Computed values

formula & symmetry & functional & computed band gap [eV] \\
\hline
AlSbO2Se2 & Cmmm & HSE03 & 0.0 \\